{"formula": "F3InZn", "sg": "P6_3/mmc", "xc": "HSE06, on the structure from r2SCAN, of the electrons alone, at long wavelengths", "birefringence in HSE06": 0.022, "refractive index in HSE06": 1.850}